DFT results

With r2SCAN+SOC, we obtain for SrGeF6 (space group Fm-3m, no. 225) ((111) in-plane biaxial strain of +2.4%, no out-of-plane cell relaxation) an energy relative to the unstrained cell of 7.172 meV/atom and a mean in-plane stress, positive in tension of 2.430 GPa.